Simulation summary

Calculations on Sr₂PaS₄ (Pbam, #55) with r²SCAN+rVV10 yield a nearest-neighbour Pa–S distance of 2.69 Å and a nearest-neighbour Sr–S distance of 2.97 Å. Calculations on CeY₂In₃Te₆ (C2/m, #12) with r²SCAN+rVV10 yield a heat of formation of -1.14 eV/atom. With r2SCAN meta-GGA, we obtain for ScRuCu₄ (F4̄3m, #216) a cell volume per atom of 13.2 Å^3/atom. Calculations on Y₅HfAs₆ (C2/m, #12) with r2SCAN meta-GGA yield a Hf-site Vzz of 0.52 ×10²¹ V/m², an EFG asymmetry parameter η at the Hf site of 0.09, a size of the Hf NMR quadrupolar coupling CQ of 42.0 MHz and a highest ν_NQR(Hf) of 9.00 MHz.